W4PdGaS8 in F-43m was studied in GFN1-xTB (tight binding), where its volume per atom equals 19.1 Å³ per atom.
Within DFT (r2SCAN), ZnCdSn4O6 in Pm is found to have an electron effective mass m* of 0.86 m0.